Simulation summary

Calculations on the reaction HCl* → Cl* + H* on Si-terminated tetragonal MoSi2(112) precovered with 8.1 Cl per nm² (1.24 nm² cell) with rev-vdW-DF2 (remark: the layer has a lower arrangement that the search missed; the surface itself rearranges; counts from the reactant's rearranged layer; the top may be too high, as its layer is in a higher form than the reactant's; may include a further rebuilding of the surface) yield a Cl-H distance in the transition state (breaking bond) of 1.58 Å, a magnitude of the transition state's imaginary frequency (rigid slab) of 857 cm-1, a net Bader charge on the adsorbate in the transition state of -0.33 e and a zero-point correction to the forward barrier of -0.09 eV.

With rev-vdW-DF2, we obtain for the reaction HCl* → Cl* + H* on Ir(111) a Cl-H distance in the transition state (breaking bond) of 1.37 Å, a magnitude of the transition state's imaginary frequency (rigid slab) of 114 cm-1, a net Bader charge on the adsorbate in the transition state of 0.02 e and a zero-point correction to the forward barrier of -0.05 eV.